CaP4 in P21/c by PBEsol → Debye temperature (elastic) 357.4 K
orthorhombic Fe2Co4NiPtB4 in Amm2, orthorhombic by PET-OMat-S (machine-learned potential) → Debye temperature (elastic) 473.0 K
monoclinic La$_4$CSeS$_2$ in No. 10 by PBEsol → Debye temperature (elastic) 317.3 K
tetragonal MgAg$_2$Cu in No. 139 by HSE12s → Debye temperature (elastic) 244.5 K
orthorhombic In$_3$GaAlSb$_5$ in No. 44 by PET-OMAD-S (machine-learned potential) → Debye temperature (elastic) 215.0 K
tetragonal Hf$_2$CuIn in No. 123 by HSE06 → Debye temperature (elastic) 217.4 K
tetragonal Ca$_4$GeS$_5$ in No. 79 by PBEsol → Debye temperature (elastic) 424.1 K
tetragonal ScCuAl$_2$ in No. 123 by PBEsol → Debye temperature (elastic) 514.3 K
TlHCl2 in R-3m by PBEsol → Debye temperature (elastic) 63.42 K
trigonal CdHgBe$_2$Te$_4$ in No. 156 by PBEsol → Debye temperature (elastic) 195.6 K
Cs2Rb3H5 in C2/m by PBEsol → Debye temperature (elastic) 161.0 K
monoclinic Mg$_2$Si$_2$PSb$_3$ in No. 5 by SevenNet-l3i5 (machine-learned potential) → Debye temperature (elastic) 233.1 K
orthorhombic CSi$_7$ in No. 38 by PET-OMAD-S (machine-learned potential) → Debye temperature (elastic) 622.2 K
trigonal SrCd$_2$Bi$_2$ in No. 164 by HSE06 → Debye temperature (elastic) 157.9 K
orthorhombic Ti$_5$AlMo$_3$Ni$_3$ in No. 35 by EAM (force field) → Debye temperature (elastic) 381.8 K
monoclinic Bi$_2$InTe$_4$Cl in No. 12 by PET-MAD-S 1.6 (machine-learned potential) → Debye temperature (elastic) 134.0 K